{"formula": "bare monoclinic HfO2(-111)", "case": "surface Hf atom (bonded to 5 O, and to F of the adsorbate; 1.0 Å below the adsorbate-free surface's top heavy atom) beside the adsorbed product of the step WF5* → WF4* + F* (earlier: WF6 dissociates at its bond to F), coverage 0.76 per nm²", "xc": "r2SCAN on r2SCAN+rVV10 geometries", "remark": "the product may have lower forms", "Bader charge of Hf (ground state) [e]": 2.66, "Bader charge of Hf (with the core hole, counting its charge) [e]": 2.80}